| formula | case | method | result |
|---|---|---|---|
| first transition state (TS1) of In–As bond cleavage by H2O, assisted by NH3, in the In(OH)2(H2O)-AsH2 cluster model of InAs in water | 3 further explicit waters, etchant at 1 mol/L, a path on which the metal first binds the new group; at this point: In-N forms | ωB97M-V/SMD//B3LYP-D4 | In–As(leaving group) Wiberg bond index 0.96; IAO charge on the central In atom 1.28 e; IAO charge on the leaving As -0.15 e; In-N Wiberg bond order (forming bond) 0.12 |
| intermediate in the aqueous oxidation of the In-As bond of InCl2(H2O)-AsH2 (a cluster model of InAs) by H2O2 | 3 further explicit waters, etchant at 1 mol/L, multistep oxidation; at this point: with the bond whole and no new group other than water on the metal after the oxidant has split | ωB97M-V/SMD//B3LYP-D4 | In–As(leaving group) Wiberg bond index 0.58; IAO charge on the central In atom 1.18 e; IAO charge on the leaving As 0.79 e |